Simulation summary

Al4 Cu2 Fe1 [#139] / r²SCAN / B_0 120 GPa
Ga1 Ni6 Si1 [#225] / r²SCAN / B_0 222 GPa
Al1 Pd1 Sm1 [#62] / r²SCAN / B_0 98 GPa
spinel Y2CdS4 [Fd-3m] / r²SCAN+rVV10 / B_0 70 GPa